[r²SCAN] Ta2NiPdAl2 intermetallic (#12) (remark: without LO-TO splitting): highest optical phonon frequency at Γ = 513 1/cm
[HSE06] KRbGeAs2 (#46): mean atomic volume = 32.7 Å³/atom